reaction Co(Me-amd)2* → Co(CH3NC(CH2)NCH3)(Me-amd)* + H* on Si-terminated CoSi2(111) precovered with 5.4 CH3 per nm², 1.49 nm² cell, Me-amd: N,N'-dimethylacetamidinate by RPBE//rev-vdW-DF2 (remark: the surface itself rearranges) => ETS relative to the gas-phase reactant 2.42 eV, change in apparent activation energy relative to the clean surface, both measured from the gas phase 3.15 eV
breakup of surface-bound HCOOH into adsorbed HCO and OH fragments on the (0001) face of ruthenium already carrying 2.9 PF3 per square nanometer, 1.02 nm² of surface per periodic cell by rev-vdW-DF2 (remark: this method missed its lab check on clean surfaces' barriers; any barrier to entering the layer is left out) => ETS relative to the gas-phase reactant -0.55 eV
the reaction SiH2F2* → SiH2F* + F* on Rh(100) by RPBE//rev-vdW-DF2 (remark: the path may rise further; it probably has a faster way to split; only an estimate, as no saddle converged; a reactant or product has no intact minimum; further bonds break past the saddle) => ETS relative to the gas-phase reactant 0.23 eV
(CH3)3CNH2* dissociation to (CH3)3CNH* + H* on I/Mo(110) with 5.3 I atoms/nm², 1.12 nm² of surface per periodic cell by rev-vdW-DF2 (remark: this method missed its lab check on clean surfaces' barriers; the layer rearranges into a higher form than its reference, and a lower one may exist; any barrier to entering the layer is left out) => ETS relative to the gas-phase reactant 0.25 eV
the reaction Ir(hfac)(CO)2* → Ir(CF3C(O)CC(CF3)O)(CO)2* + H* on Ir(111) precovered with 6.2 CH3 per nm², 1.61 nm² cell, hfac: hexafluoroacetylacetonate by RPBE//rev-vdW-DF2 (remark: the barrier may be too high, as the path starts above the reactants' lowest state) => ETS relative to the gas-phase reactant 4.93 eV, change in apparent activation energy relative to the clean surface, both measured from the gas phase 4.00 eV
NbBr5* → NbBr4* + Br* on I-precovered, Si-terminated NbSi2(10-12) (5.2 I/nm²), 1.53 nm² of surface per periodic cell by RPBE//rev-vdW-DF2 (remark: the saddle has no imaginary mode on a rigid slab; the surface itself rearranges; the layer rearranges into a higher form than its reference, and a lower one may exist) => ETS relative to the gas-phase reactant 3.18 eV
Si3H8* → SiH3SiH2SiH2* + H* on NiSi(111) (Ni/Si-terminated) with 1.9 nm⁻² of preadsorbed N,N'-dimethylacetamidinate, 1.54 nm² cell, Me-amd: N,N'-dimethylacetamidinate by optB88-vdW//rev-vdW-DF2 (remark: the same calculation in rev-vdW-DF2 missed its lab check on clean surfaces' barriers; the layer rearranges into a higher form than its reference, and a lower one may exist; the search may have missed a lower arrangement of the layer; the saddle is mainly another motion than the bond's breaking; a reactant or product has no intact minimum) => ETS relative to the gas-phase reactant -0.31 eV
reaction Al(N(CH3)2)3* → Al(N(CH3)2)2* + N(CH3)2* on Al-terminated RuAl(100) precovered with 3.1 N(CH3)2 per nm², 1.61 nm² of surface per periodic cell by RPBE//rev-vdW-DF2 (remark: the layer rearranges into a higher form than its reference, and a lower one may exist; the search may have missed a lower arrangement of the layer; any barrier to entering the layer is left out) => ETS relative to the gas-phase reactant 1.59 eV